Relaxed structures from a DFT study of interstitial O at the Lomer edge dislocation in Ge (Fd-3m)

They can include metastable forms and reference structures, such as a clean host or a free molecule. Learned potentials proposed many of the starting structures, and made any amorphous part.

The defect in the dipole's cell (Ge560O), relaxed in r2SCAN:
561
Lattice="19.962 -20.1924 -2.0262 19.9653 20.1924 1.9898 0 0 16.0607" pbc="T T T"
Ge 20.048 -18.035 -0.018
Ge 18.17 -16.55 -0.019
Ge 22.152 -16.591 -0.021
Ge 20.489 -12.27 -0.019
Ge 24.5 -12.27 -0.024
Ge 16.587 -12.208 -0.014
Ge 12.655 -12.09 -0.013
Ge 10.644 -10.763 -0.011
Ge 14.659 -10.766 -0.015
Ge 18.56 -10.79 -0.016
Ge 22.498 -10.818 -0.023
Ge 26.568 -10.847 -0.026
Ge 8.648 -6.773 -0.009
Ge 12.642 -6.772 -0.012
Ge 16.519 -6.608 -0.015
Ge 20.397 -6.486 -0.02
Ge 24.433 -6.442 -0.024
Ge 28.566 -6.313 -0.028
Ge 32.679 -6.325 -0.03
Ge 10.644 -5.475 -0.01
Ge 6.784 -5.266 -0.008
Ge 14.506 -5.265 -0.012
Ge 18.354 -5.055 -0.018
Ge 22.337 -5.027 -0.021
Ge 26.414 -4.951 -0.025
Ge 34.827 -4.96 -0.032
Ge 30.634 -4.804 -0.029
Ge 9.392 -1.315 -0.01
Ge 11.88 -1.314 -0.011
Ge 5.636 -0.822 -0.005
Ge 15.619 -0.823 -0.016
Ge 28.247 -0.769 -0.026
Ge 1.606 -0.746 -0.003
Ge 19.603 -0.749 -0.019
Ge 23.533 -0.67 -0.019
Ge 37.496 -0.692 -0.036
Ge 33.386 -0.558 -0.033
O 26.527 -0.27 -0.028
Ge 19.685 -19.444 1.989
Ge 22.334 -15.156 1.987
Ge 18.355 -15.132 1.99
Ge 20.393 -13.698 1.987
Ge 24.423 -13.737 1.983
Ge 16.521 -13.576 1.996
Ge 10.645 -9.427 1.997
Ge 14.661 -9.426 1.993
Ge 18.561 -9.396 1.991
Ge 22.501 -9.364 1.984
Ge 26.57 -9.342 1.981
Ge 30.611 -9.338 1.98
Ge 8.632 -8.104 1.999
Ge 12.657 -8.103 1.995
Ge 16.586 -7.98 1.992
Ge 20.489 -7.915 1.988
Ge 24.503 -7.914 1.982
Ge 28.586 -7.829 1.981
Ge 10.643 -4.174 1.998
Ge 6.869 -3.906 2
Ge 14.418 -3.905 1.996
Ge 18.169 -3.64 1.991
Ge 22.166 -3.59 1.985
Ge 26.298 -3.471 1.969
Ge 34.961 -3.497 1.976
Ge 30.675 -3.316 2.016
Ge 8.87 -2.601 1.999
Ge 12.415 -2.6 1.996
Ge 5.193 -2.22 2.003
Ge 16.092 -2.217 1.991
Ge 20.043 -2.149 1.986
Ge 24.07 -2.081 1.967
Ge 28.386 -2.077 2.043
Ge 37.155 -2.111 1.972
Ge 32.993 -1.978 1.982
Ge 8.272 1.97 2.001
Ge 13.005 1.972 1.995
Ge 4.105 2.112 2.005
Ge 17.167 2.117 1.993
Ge 21.171 2.175 1.997
Ge 36.061 2.221 1.973
Ge 25.089 2.291 2.042
Ge 28.825 2.573 1.979
Ge 32.392 2.619 1.991
Ge 10.639 3.24 1.999
Ge 6.302 3.496 2.001
Ge 14.973 3.498 1.996
Ge 19.075 3.614 1.995
Ge 23.031 3.685 2.008
Ge 26.832 3.903 1.976
Ge 34.393 3.918 1.983
Ge 30.592 4.164 1.977
Ge 8.619 7.827 1.999
Ge 12.67 7.826 1.997
Ge 16.752 7.921 1.994
Ge 20.761 7.928 1.99
Ge 24.667 7.981 1.984
Ge 28.597 8.105 1.981
Ge 10.645 9.334 1.998
Ge 14.684 9.341 1.995
Ge 18.751 9.375 1.992
Ge 22.695 9.401 1.986
Ge 26.592 9.426 1.983
Ge 24.738 13.583 1.983
Ge 16.836 13.738 1.993
Ge 20.864 13.7 1.989
Ge 22.902 15.134 1.987
Ge 18.925 15.158 1.99
Ge 20.048 -18.035 3.997
Ge 22.153 -16.591 3.994
Ge 18.171 -16.549 3.997
Ge 20.489 -12.269 3.996
Ge 24.499 -12.27 3.991
Ge 16.589 -12.207 4.002
Ge 12.656 -12.09 4.001
Ge 10.645 -10.763 4.005
Ge 14.659 -10.766 4
Ge 18.561 -10.789 3.999
Ge 22.499 -10.818 3.992
Ge 26.568 -10.847 3.989
Ge 8.648 -6.774 4.007
Ge 12.642 -6.772 4.003
Ge 16.517 -6.61 4.001
Ge 20.395 -6.488 3.994
Ge 24.431 -6.444 3.987
Ge 28.56 -6.309 3.988
Ge 32.682 -6.334 4
Ge 10.644 -5.475 4.005
Ge 6.784 -5.266 4.008
Ge 14.506 -5.266 4.003
Ge 18.352 -5.058 3.998
Ge 22.335 -5.028 3.991
Ge 34.825 -4.959 3.984
Ge 26.402 -4.942 3.979
Ge 30.641 -4.821 4.014
Ge 9.398 -1.312 4.005
Ge 11.889 -1.313 4.005
Ge 5.636 -0.822 4.011
Ge 15.648 -0.821 3.999
Ge 1.606 -0.746 4.013
Ge 19.68 -0.744 3.996
Ge 23.72 -0.688 3.988
Ge 37.496 -0.692 3.98
Ge 27.86 -0.573 3.976
Ge 33.395 -0.554 3.986
Ge 7.864 0.554 4.009
Ge 13.42 0.556 4.002
Ge 3.761 0.694 4.012
Ge 17.522 0.697 3.998
Ge 21.561 0.756 3.993
Ge 25.605 0.816 3.984
Ge 35.621 0.825 3.981
Ge 29.373 1.306 3.993
Ge 31.863 1.314 3.986
Ge 10.642 4.776 4.006
Ge 6.434 4.958 4.008
Ge 14.849 4.96 4.004
Ge 18.909 5.044 4.003
Ge 22.875 5.085 4.012
Ge 26.753 5.265 3.986
Ge 34.477 5.274 3.99
Ge 30.605 5.472 3.984
Ge 8.591 6.309 4.007
Ge 12.692 6.308 4.005
Ge 16.82 6.457 4.003
Ge 20.843 6.511 4.006
Ge 24.736 6.607 3.989
Ge 28.612 6.777 3.99
Ge 32.603 6.771 3.983
Ge 14.691 10.843 4.004
Ge 18.757 10.824 4.001
Ge 22.697 10.795 3.993
Ge 26.594 10.766 3.991
Ge 24.669 12.213 3.991
Ge 16.756 12.273 4.002
Ge 20.768 12.273 3.996
Ge 12.68 12.355 4.007
Ge 19.107 16.592 3.998
Ge 23.086 16.552 3.995
Ge 21.209 18.038 3.995
Ge 19.685 -19.444 6.004
Ge 22.334 -15.156 6.002
Ge 18.356 -15.131 6.005
Ge 20.394 -13.696 6.003
Ge 24.424 -13.737 5.998
Ge 16.519 -13.58 6.008
Ge 10.646 -9.427 6.013
Ge 14.66 -9.427 6.009
Ge 18.561 -9.395 6.006
Ge 22.501 -9.364 5.999
Ge 26.569 -9.343 5.997
Ge 30.609 -9.337 5.995
Ge 8.632 -8.104 6.014
Ge 12.657 -8.102 6.011
Ge 16.585 -7.981 6.009
Ge 20.489 -7.915 6.003
Ge 24.502 -7.913 5.996
Ge 28.582 -7.828 5.995
Ge 10.645 -4.174 6.013
Ge 6.871 -3.904 6.015
Ge 14.42 -3.904 6.011
Ge 18.171 -3.64 6.004
Ge 22.155 -3.597 6
Ge 26.268 -3.493 5.996
Ge 34.955 -3.496 5.991
Ge 30.617 -3.247 5.995
Ge 8.873 -2.599 6.013
Ge 12.417 -2.601 6.012
Ge 5.193 -2.219 6.018
Ge 16.096 -2.218 6.007
Ge 20.047 -2.153 6.003
Ge 24.069 -2.107 5.998
Ge 37.151 -2.111 5.987
Ge 28.24 -1.974 5.996
Ge 32.983 -1.973 5.992
Ge 8.274 1.97 6.016
Ge 13.013 1.971 6.01
Ge 4.105 2.112 6.02
Ge 17.183 2.114 6.006
Ge 21.204 2.159 6.003
Ge 25.164 2.216 5.995
Ge 36.064 2.222 5.989
Ge 28.838 2.599 5.996
Ge 32.384 2.601 5.995
Ge 10.642 3.239 6.013
Ge 6.302 3.496 6.016
Ge 14.983 3.496 6.01
Ge 19.098 3.603 6.006
Ge 23.083 3.641 6.001
Ge 26.836 3.905 5.995
Ge 34.386 3.907 5.993
Ge 30.609 4.173 5.994
Ge 8.619 7.827 6.014
Ge 12.671 7.826 6.013
Ge 16.753 7.921 6.011
Ge 20.761 7.931 6.011
Ge 24.67 7.98 5.997
Ge 28.598 8.106 5.998
Ge 10.645 9.333 6.014
Ge 14.685 9.341 6.013
Ge 18.751 9.376 6.011
Ge 22.697 9.4 6
Ge 26.593 9.427 5.999
Ge 24.738 13.584 5.999
Ge 16.834 13.74 6.009
Ge 20.864 13.7 6.005
Ge 22.902 15.135 6.002
Ge 18.924 15.158 6.005
Ge 20.048 -18.035 8.012
Ge 22.152 -16.59 8.009
Ge 18.171 -16.548 8.012
Ge 20.489 -12.269 8.011
Ge 24.499 -12.27 8.006
Ge 16.589 -12.207 8.014
Ge 12.655 -12.091 8.02
Ge 10.645 -10.763 8.02
Ge 14.659 -10.767 8.017
Ge 18.561 -10.789 8.013
Ge 22.499 -10.817 8.008
Ge 26.567 -10.848 8.004
Ge 8.648 -6.773 8.022
Ge 12.642 -6.772 8.018
Ge 16.518 -6.609 8.016
Ge 20.394 -6.488 8.011
Ge 24.426 -6.449 8.006
Ge 28.558 -6.308 8.003
Ge 32.666 -6.314 8
Ge 10.644 -5.475 8.02
Ge 6.784 -5.265 8.022
Ge 14.506 -5.265 8.018
Ge 18.353 -5.057 8.013
Ge 22.334 -5.029 8.01
Ge 26.399 -4.955 8.005
Ge 34.82 -4.958 7.998
Ge 30.613 -4.782 8.001
Ge 9.399 -1.311 8.02
Ge 11.891 -1.312 8.02
Ge 5.637 -0.822 8.026
Ge 15.652 -0.821 8.014
Ge 1.606 -0.746 8.028
Ge 19.685 -0.746 8.012
Ge 23.727 -0.693 8.009
Ge 37.495 -0.692 7.994
Ge 27.834 -0.558 8.005
Ge 33.392 -0.554 7.998
Ge 7.865 0.554 8.024
Ge 13.423 0.555 8.017
Ge 3.761 0.694 8.027
Ge 17.527 0.696 8.013
Ge 21.568 0.749 8.01
Ge 25.604 0.823 8.007
Ge 35.62 0.824 7.996
Ge 29.366 1.31 8.002
Ge 31.858 1.312 8.002
Ge 10.644 4.775 8.02
Ge 6.434 4.958 8.024
Ge 14.854 4.957 8.017
Ge 18.92 5.036 8.012
Ge 22.903 5.057 8.009
Ge 26.749 5.266 8.004
Ge 34.473 5.268 8
Ge 30.611 5.475 8.002
Ge 8.592 6.308 8.021
Ge 12.695 6.307 8.019
Ge 16.828 6.451 8.015
Ge 20.861 6.493 8.012
Ge 24.737 6.61 8.006
Ge 28.613 6.773 8.004
Ge 32.607 6.774 8
Ge 14.692 10.84 8.023
Ge 18.753 10.83 8.014
Ge 22.699 10.794 8.008
Ge 26.593 10.767 8.006
Ge 24.669 12.214 8.007
Ge 12.682 12.349 8.027
Ge 16.753 12.275 8.016
Ge 20.769 12.272 8.011
Ge 19.104 16.593 8.013
Ge 23.085 16.552 8.01
Ge 21.208 18.038 8.01
Ge 19.685 -19.444 10.02
Ge 22.333 -15.156 10.017
Ge 18.355 -15.131 10.021
Ge 20.393 -13.697 10.018
Ge 24.423 -13.737 10.014
Ge 16.522 -13.576 10.021
Ge 10.645 -9.428 10.027
Ge 14.66 -9.426 10.024
Ge 18.56 -9.396 10.022
Ge 22.501 -9.364 10.017
Ge 26.569 -9.343 10.011
Ge 30.609 -9.338 10.008
Ge 8.632 -8.104 10.029
Ge 12.656 -8.103 10.025
Ge 16.585 -7.981 10.023
Ge 20.488 -7.915 10.019
Ge 24.502 -7.914 10.016
Ge 28.582 -7.828 10.01
Ge 10.645 -4.174 10.028
Ge 6.871 -3.904 10.03
Ge 14.42 -3.904 10.026
Ge 18.171 -3.64 10.02
Ge 22.155 -3.597 10.018
Ge 26.268 -3.493 10.014
Ge 34.955 -3.495 10.005
Ge 30.617 -3.247 10.008
Ge 8.873 -2.599 10.028
Ge 12.417 -2.601 10.027
Ge 5.193 -2.219 10.033
Ge 16.096 -2.218 10.022
Ge 20.047 -2.153 10.021
Ge 24.069 -2.107 10.021
Ge 37.151 -2.111 10.002
Ge 28.24 -1.974 10.014
Ge 32.983 -1.972 10.004
Ge 8.274 1.97 10.031
Ge 13.013 1.971 10.024
Ge 4.105 2.112 10.035
Ge 17.183 2.114 10.02
Ge 21.204 2.159 10.016
Ge 25.164 2.216 10.019
Ge 36.064 2.222 10.004
Ge 28.838 2.599 10.008
Ge 32.384 2.601 10.008
Ge 10.642 3.239 10.028
Ge 6.302 3.496 10.031
Ge 14.983 3.495 10.024
Ge 19.098 3.604 10.02
Ge 23.083 3.642 10.018
Ge 26.836 3.905 10.012
Ge 34.386 3.907 10.007
Ge 30.609 4.173 10.01
Ge 8.618 7.827 10.029
Ge 12.67 7.826 10.026
Ge 16.755 7.917 10.021
Ge 20.76 7.931 10.01
Ge 24.671 7.979 10.016
Ge 28.598 8.105 10.01
Ge 10.643 9.333 10.027
Ge 14.689 9.334 10.024
Ge 18.751 9.376 10.017
Ge 22.697 9.399 10.015
Ge 26.593 9.427 10.013
Ge 24.738 13.584 10.014
Ge 16.831 13.741 10.024
Ge 20.863 13.701 10.019
Ge 22.901 15.135 10.017
Ge 18.922 15.159 10.02
Ge 20.048 -18.035 12.027
Ge 18.17 -16.55 12.028
Ge 22.152 -16.591 12.024
Ge 20.489 -12.269 12.027
Ge 24.499 -12.27 12.022
Ge 16.587 -12.208 12.031
Ge 12.655 -12.09 12.034
Ge 10.644 -10.763 12.035
Ge 14.659 -10.766 12.032
Ge 18.56 -10.79 12.029
Ge 22.498 -10.818 12.024
Ge 26.568 -10.847 12.02
Ge 8.648 -6.774 12.037
Ge 12.642 -6.772 12.033
Ge 16.517 -6.61 12.031
Ge 20.395 -6.488 12.027
Ge 24.431 -6.444 12.025
Ge 28.56 -6.309 12.017
Ge 32.683 -6.335 12.001
Ge 10.644 -5.475 12.035
Ge 6.783 -5.266 12.037
Ge 14.506 -5.266 12.033
Ge 18.352 -5.058 12.028
Ge 22.335 -5.028 12.029
Ge 34.826 -4.961 12.011
Ge 26.402 -4.941 12.032
Ge 30.642 -4.821 11.988
Ge 9.398 -1.312 12.036
Ge 11.889 -1.313 12.035
Ge 5.636 -0.822 12.041
Ge 15.648 -0.821 12.029
Ge 1.606 -0.746 12.043
Ge 19.68 -0.744 12.029
Ge 23.72 -0.687 12.03
Ge 37.496 -0.692 12.009
Ge 27.859 -0.573 12.035
Ge 33.395 -0.555 12.01
Ge 7.864 0.554 12.039
Ge 13.42 0.556 12.031
Ge 3.761 0.694 12.043
Ge 17.522 0.697 12.028
Ge 21.56 0.756 12.026
Ge 25.605 0.817 12.03
Ge 35.621 0.824 12.011
Ge 29.373 1.306 12.011
Ge 31.864 1.314 12.017
Ge 10.642 4.776 12.035
Ge 6.434 4.958 12.039
Ge 14.849 4.959 12.03
Ge 18.91 5.042 12.023
Ge 22.874 5.086 12.004
Ge 26.754 5.264 12.022
Ge 34.477 5.274 12.01
Ge 30.605 5.471 12.02
Ge 8.591 6.308 12.036
Ge 12.692 6.308 12.033
Ge 16.822 6.455 12.029
Ge 20.842 6.512 12.016
Ge 24.737 6.607 12.023
Ge 28.612 6.777 12.018
Ge 32.603 6.77 12.018
Ge 14.693 10.838 12.027
Ge 18.756 10.824 12.027
Ge 22.697 10.795 12.022
Ge 26.594 10.766 12.021
Ge 24.669 12.212 12.021
Ge 12.682 12.348 12.025
Ge 16.755 12.272 12.029
Ge 20.767 12.273 12.025
Ge 19.104 16.592 12.028
Ge 23.085 16.552 12.025
Ge 21.208 18.038 12.025
Ge 19.685 -19.444 14.035
Ge 22.333 -15.157 14.032
Ge 18.354 -15.132 14.036
Ge 20.393 -13.698 14.033
Ge 24.423 -13.737 14.029
Ge 16.519 -13.578 14.039
Ge 10.645 -9.427 14.043
Ge 14.661 -9.425 14.039
Ge 18.561 -9.396 14.037
Ge 22.501 -9.364 14.031
Ge 26.57 -9.342 14.027
Ge 30.611 -9.339 14.023
Ge 8.632 -8.104 14.045
Ge 12.657 -8.102 14.041
Ge 16.586 -7.98 14.039
Ge 20.489 -7.915 14.035
Ge 24.503 -7.914 14.031
Ge 28.586 -7.829 14.024
Ge 10.643 -4.174 14.043
Ge 6.869 -3.906 14.044
Ge 14.418 -3.905 14.04
Ge 18.169 -3.639 14.034
Ge 22.166 -3.589 14.034
Ge 26.297 -3.469 14.042
Ge 34.962 -3.499 14.02
Ge 30.676 -3.317 13.987
Ge 8.87 -2.601 14.042
Ge 12.415 -2.6 14.043
Ge 5.193 -2.22 14.048
Ge 16.092 -2.217 14.038
Ge 20.043 -2.149 14.038
Ge 28.386 -2.077 13.967
Ge 37.155 -2.112 14.017
Ge 32.993 -1.979 14.014
Ge 8.272 1.97 14.046
Ge 13.005 1.971 14.038
Ge 17.167 2.117 14.032
Ge 21.172 2.175 14.024
Ge 36.061 2.221 14.02
Ge 25.088 2.292 13.972
Ge 28.826 2.572 14.025
Ge 32.392 2.62 14.013
Ge 10.639 3.24 14.042
Ge 6.301 3.496 14.046
Ge 14.973 3.498 14.038
Ge 19.077 3.613 14.032
Ge 23.031 3.686 14.009
Ge 26.832 3.903 14.032
Ge 34.394 3.918 14.017
Ge 30.592 4.164 14.027
Ge 8.619 7.827 14.044
Ge 12.67 7.826 14.041
Ge 16.752 7.921 14.037
Ge 20.761 7.928 14.031
Ge 24.667 7.981 14.028
Ge 28.598 8.105 14.027
Ge 10.645 9.333 14.042
Ge 14.684 9.341 14.038
Ge 18.751 9.374 14.036
Ge 22.694 9.401 14.03
Ge 26.592 9.426 14.028
Ge 24.738 13.583 14.028
Ge 16.835 13.738 14.037
Ge 20.864 13.7 14.034
Ge 22.902 15.134 14.032
Ge 18.924 15.158 14.035
Ge 24.069 -2.078 14.052
Ge 4.105 2.112 14.05
Ge 13.403 0.556 16.047
Ge 17.479 0.7 16.043
Ge 21.443 0.771 16.041
Ge 35.617 0.819 16.026
Ge 25.241 0.981 16.037
Ge 29.437 1.315 16.033
Ge 31.904 1.35 16.032
Ge 14.849 4.959 16.047
Ge 18.909 5.042 16.043
Ge 22.881 5.076 16.039
Ge 26.745 5.27 16.034
Ge 34.474 5.271 16.03
Ge 30.604 5.469 16.032
Ge 12.692 6.308 16.049
Ge 16.82 6.456 16.046
Ge 20.846 6.505 16.042
Ge 24.731 6.612 16.036
Ge 28.611 6.774 16.034
Ge 32.602 6.769 16.03
Ge 14.691 10.843 16.047
Ge 18.756 10.825 16.044
Ge 22.697 10.794 16.038
Ge 26.593 10.766 16.036
Ge 24.669 12.213 16.036
Ge 16.756 12.273 16.045
Ge 20.767 12.273 16.041
Ge 12.679 12.355 16.046
Ge 19.107 16.592 16.043
Ge 23.086 16.552 16.04
Ge 21.209 18.038 16.04
Ge 7.863 0.554 16.054
Ge 3.761 0.694 16.058
Ge 10.642 4.775 16.051
Ge 6.434 4.958 16.054
Ge 8.591 6.308 16.052
